Computed values

- gaseous Cr(CO)5(OH2), name: aquapentacarbonylchromium: ωB97X-D3(BJ) net Hirshfeld charge on the Cr atom 0.20 e, lowest net charge of one carbonyl ligand from Hirshfeld population analysis -0.13 e, highest Hirshfeld charge on any carbonyl ligand -0.05 e, Hirshfeld charge on the aquo ligand 0.19 e